With r²SCAN+rVV10, we obtain for a vacuum-separated Hf0.5Zr0.5O2 (112) slab containing 7 cation planes and constructed from the tetragonal structure (space group P42/nmc) (pristine surface, alternating planes of hafnium and zirconium, indexed using lattice parameters 3.6, 3.6 and 5.2 Å) (remark: not checked against measurements; it may have no barrier to the lower form; only metastable) a mean cation–anion bond length in cation layer 7 (numbered from the higher-vacuum-level side) of 2.073 Å.